DFT results

When bis(tert-butylimido)bis(dimethylamido)molybdenum adsorbed on a full inhibitor layer of aniline (bound by aniline → C6H6N* + ½ H2; 4.5 per nm²), less one molecule per cell, on bare TiN(100) (1.78 nm² cell) is calculated with transition-state theory on r²SCAN+rVV10 (remark: not checked against measurements; with estimated vibrations), the log10 of the rate constant for non-dissociative desorption in s⁻¹ at 150 °C is 12.3.

When MoCl5 adsorbed on a full inhibitor layer of (dimethylamino)trimethylsilane (bound by SiMe3(NMe2) + H* → SiC3H9* + C2H7N; 2.7 per nm²) on a-Al₂O₃ (7.2 OH/nm²) (1.11 nm² cell) is calculated with transition-state theory on rev-vdW-DF2//r²SCAN+rVV10 (remark: not checked against measurements; one patch of a glass that a learned potential made; the slab has a lower form; with estimated vibrations), the log10 of the rate constant for non-dissociative desorption in s⁻¹ at 250 °C is 12.3.

When tricarbonyl(2,3-dimethylbutadiene)ruthenium adsorbed on a full inhibitor layer of trimethoxy(propyl)silane (bound by Si(nPr)(OMe)3 → SiC6H15O3* + ½ H2; 1.9 per nm²) on clean (0001) surface of ruthenium (1.57 nm² cell) is calculated with transition-state theory on optB88-vdW//r²SCAN+rVV10 (remark: not checked against measurements; with estimated vibrations), the log10 of the rate constant for non-dissociative desorption in s⁻¹ at 150 °C is 11.8.

When tricarbonyl(trimethylenemethane)ruthenium adsorbed on a full inhibitor layer of (dimethylamino)trimethylsilane (bound by SiMe3(NMe2) + H* → SiC3H9* + C2H7N; 2.8 per nm²), less one molecule per cell, on a-SiO₂ (4.1 OH/nm²) (1.45 nm² cell) is calculated with transition-state theory on rev-vdW-DF2//r²SCAN+rVV10 (remark: not checked against measurements; one patch of a glass that a learned potential made; the slab has a lower form; with estimated vibrations), the log10 of the rate constant for non-dissociative desorption in s⁻¹ at 150 °C is 12.6.

When tetrakis(dimethylamido)hafnium adsorbed on a full inhibitor layer of pivalic acid (bound by tBuCOOH + NH2* → C5H9O2* + NH3; 3.4 per nm²) on amorphous Si₃N₄ with surface densities of 4.3 NH₂ and 4.3 NH per nm² (1.16 nm² cell) is calculated with transition-state theory on ωB97M-V//r²SCAN+rVV10 (remark: not checked against measurements; one patch of a glass that a learned potential made; the slab has a lower form; with estimated vibrations), the log10 of the rate constant for non-dissociative desorption in s⁻¹ at 150 °C is 11.4 and the log10 of the rate constant for non-dissociative desorption in s⁻¹ at 250 °C is 12.9.

We ran transition-state theory on optB88-vdW//r²SCAN+rVV10 on bis(cyclopentadienyl)ruthenium adsorbed on a full inhibitor layer of acetic acid (bound by AcOH → C2H3O2* + ½ H2; 6.7 per nm²) on clean (111) surface of copper (1.48 nm² cell) (remark: not checked against measurements; with estimated vibrations) and found that its log10 of the rate constant for non-dissociative desorption in s⁻¹ at 150 °C is 11.1, its log10 of the rate constant for non-dissociative desorption in s⁻¹ at 250 °C is 12.1 and its log10 of the rate constant for non-dissociative desorption in s⁻¹ at 350 °C is 12.8.

We ran transition-state theory on rev-vdW-DF2//r²SCAN+rVV10 on bis(ethylcyclopentadienyl)ruthenium adsorbed on a full inhibitor layer of 3-hexyne (bound by hexyne → C6H9* + ½ H2; 3.3 per nm²), less one molecule per cell, on bare Mo(110) (1.54 nm² cell) (remark: not checked against measurements; with estimated vibrations) and found that its log10 of the rate constant for non-dissociative desorption in s⁻¹ at 150 °C is 12.2.

We ran transition-state theory on r²SCAN+rVV10 on tricarbonyl(trimethylenemethane)ruthenium adsorbed on a full inhibitor layer of trimethoxy(propyl)silane (bound by Si(nPr)(OMe)3 + H* → SiC5H13O2* + CH4O; 2.5 per nm²) on amorphous HfO2 with 6.7 OH per nm² (1.19 nm² cell) (remark: not checked against measurements; one patch of a glass that a learned potential made; with estimated vibrations) and found that its log10 of the rate constant for non-dissociative desorption in s⁻¹ at 150 °C is 12.4.

We ran transition-state theory on optB88-vdW//r²SCAN+rVV10 on Si2Cl6 adsorbed on 2×1-reconstructed Si(100) with both atoms of each dimer terminated by one H apiece (1.18 nm² cell) (remark: not checked against measurements) and found that its log10 of the rate constant for non-dissociative desorption in s⁻¹ at 150 °C is 10.7, its log10 of the rate constant for non-dissociative desorption in s⁻¹ at 250 °C is 12.0 and its log10 of the rate constant for non-dissociative desorption in s⁻¹ at 350 °C is 12.8.

We ran transition-state theory on optB88-vdW//r²SCAN+rVV10 on MoO2Cl2 adsorbed on a full inhibitor layer of butylphosphonic acid (bound by BuPO3H2 + OH* → PC4H10O3* + H2O; 4.5 per nm²), less one molecule per cell, on monoclinic ZrO₂(1̄11), hydroxylated (4.5 bridging OH per nm²) (1.33 nm² cell) (remark: not checked against measurements; the reference layer relaxed to a lower form; with estimated vibrations) and found that its log10 of the rate constant for non-dissociative desorption in s⁻¹ at 250 °C is 12.0.

When tetrakis(dimethylamido)hafnium adsorbed on a full inhibitor layer of butylphosphonic acid (bound by BuPO3H2 → PC4H10O3* + ½ H2; 5.4 per nm²) on clean (110) surface of tungsten (1.48 nm² cell) is calculated with transition-state theory on optB88-vdW//r²SCAN+rVV10 (remark: not checked against measurements; with estimated vibrations), the log10 of the rate constant for non-dissociative desorption in s⁻¹ at 150 °C is 8.8, the log10 of the rate constant for non-dissociative desorption in s⁻¹ at 250 °C is 10.8 and the log10 of the rate constant for non-dissociative desorption in s⁻¹ at 350 °C is 12.1.

We ran transition-state theory on r²SCAN+rVV10 on aniline adsorbed on Si₀.₅Ge₀.₅(100)-2×1 surface with one hydrogen atom bonded to each end of every dimer (1.22 nm² cell) (remark: not checked against measurements; one random arrangement of the alloy) and found that its log10 of the rate constant for non-dissociative desorption in s⁻¹ at 150 °C is 12.7.

When MoOCl4 adsorbed on 4H-SiC(0001), with one H on each top Si atom (0.98 nm² cell) is calculated with transition-state theory on HSE06-D3(BJ)//r²SCAN+rVV10 (remark: not checked against measurements; an electron probably moves on adsorption; on the hexagonally stacked one of this polytype's two terraces), the log10 of the rate constant for non-dissociative desorption in s⁻¹ at 150 °C is 10.1, the log10 of the rate constant for non-dissociative desorption in s⁻¹ at 250 °C is 11.3, the log10 of the rate constant for non-dissociative desorption in s⁻¹ at 350 °C is 12.1 and the log10 of the rate constant for non-dissociative desorption in s⁻¹ at 450 °C is 12.7.